Simulation summary

Calculations on La₂CrO₆ in C2/c (partner: Au(111), face: (2 0 -1)) with r2SCAN meta-GGA yield a work of adhesion to Au(111) by r2SCAN of 0.28 J/m².